Simulation summary

According to G0W0@r²SCAN, Mg4HfN4 (P-43m) has an electrons' onset of fast impact ionisation by G0W0 of 6.9 eV, a computed band gap by G0W0, as the ionisation rates use it of 3.89 eV, a holes' onset of fast impact ionisation by G0W0 of 12.6 eV and a lifetime of electrons 15 eV above the conduction bottom by G0W0 of 0.71 fs.